According to DFT-PBE, monoclinic LuCsC2O6 in C2/c, no. 15 (-2% uniaxial strain along [100]) (remark: doubtful) has a m_h* (harmonic average over directions) of 3.008 mₑ.